{"compound": "aminated monoclinic HfO2(001) surface with 3.8 NH2 and 3.8 OH groups per nm² (all in bridging sites)", "system": "reaction N-H* + Ru(EtCp)2 → N-Ru(EtCp)* + EtCpH (Ru(EtCp)2 = bis(ethylcyclopentadienyl)ruthenium), 1.06 nm² periodic slab model", "method": "HSE06-D3(BJ)//r2SCAN+rVV10", "remark": "r2SCAN+rVV10 missed its lab check on barriers; the slab has a lower form", "transition-state level, with the zero of energy at the separated reactants [eV]": 1.42}
{"compound": "amorphous SiO2 with 4.1 OH/nm²", "system": "reaction O-H* + Mo(MeCp)(CO)2(NO) → O-Mo(CO)2(NO)* + MeCpH (Mo(MeCp)(CO)2(NO) = dicarbonyl(methylcyclopentadienyl)(nitrosyl)molybdenum) at a full inhibitor layer of (dimethylamino)trimethylsilane (bound by SiMe3(NMe2) + H* → SiC3H9* + C2H7N; 2.8 per nm²), 1.45 nm² periodic slab model", "method": "optB88-vdW//r2SCAN+rVV10", "remark": "not checked against measurements; a higher saddle may lie on the way; a structure isn't fully relaxed; from a constrained structure, not a true saddle; one patch of a glass that a learned potential made; the slab has a lower form", "transition-state level, with the zero of energy at the separated reactants [eV]": 2.82, "activation energy Ea referenced to the adsorbed state [eV]": 3.59, "change in transition-state energy due to the inhibitor (inhibited − uninhibited, most favorable site on each) [eV]": 2.40}
{"compound": "bare TiN(100) surface", "system": "reaction ZnEt2 → ZnEt* + Et* (ZnEt2 = diethylzinc) at a full inhibitor layer of aniline (bound by aniline → C6H6N* + ½ H2; 4.5 per nm²), less one molecule per cell,, 1.78 nm² periodic slab model", "method": "r2SCAN+rVV10", "remark": "not checked against measurements", "transition-state level, with the zero of energy at the separated reactants [eV]": -0.34, "change in transition-state energy due to the inhibitor (inhibited − uninhibited, most favorable site on each) [eV]": -0.41, "reaction energy with the products still adsorbed, referenced to the separated reactants [eV]": -0.85}
{"compound": "clean (110) surface of tungsten", "system": "reaction [C6H5N]H* + Ta(NtBu)(NMe2)3 → [C6H5N]Ta(NtBu)(NMe2)2* + HNMe2 (Ta(NtBu)(NMe2)3 = (tert-butylimido)tris(dimethylamido)tantalum) at a full inhibitor layer of aniline (bound by aniline → C6H6N* + ½ H2; 2.7 per nm²), 1.48 nm² periodic slab model", "method": "rev-vdW-DF2//r2SCAN+rVV10", "remark": "not checked against measurements", "transition-state level, with the zero of energy at the separated reactants [eV]": 0.53, "activation energy Ea referenced to the adsorbed state [eV]": 1.37, "reaction energy with the products still adsorbed, referenced to the separated reactants [eV]": -0.25, "ΔEr for non-interacting reactants going to non-interacting products [eV]": -0.37}